Computed values

crystal	space group	method	result
ordered Hf0.5Ti0.5N	R-3m, rhombohedral	r²SCAN	unscreened Drude ħω_p 7.12 eV; unscreened plasma energy (minimum over polarisation directions) 6.43 eV; lowest plasmon energy 15.43 eV; LSPR quality factor −ε′/ε″ (λ = 633 nm) 3.1; total solar absorptance of an opaque surface 21 %; visible light transmittance of a 10 nm film 62 %
NbRuTa2	Fm-3m, cubic	r²SCAN	unscreened Drude ħω_p 5.77 eV; lowest plasmon energy 11.26 eV; LSPR quality factor −ε′/ε″ (λ = 633 nm) 0.22; total solar absorptance of an opaque surface 34 %; visible light transmittance of a 10 nm film 17 %; avg. Im ε_inter for λ from 800 to 2500 nm 58